DFT results

| compound | case | theory | remark | impurity segregation energy at its preferred segregation site, relative to its preferred site in bulk rhodium (negative if bound) [eV] |
|---|---|---|---|---|
| fluorine at a Σ5 (001) twist grain boundary in face-centered cubic rhodium | 1.38 solute atoms per nm² | DFT-PBEsol | the same calculation in r2SCAN missed its lab check | -1.35 |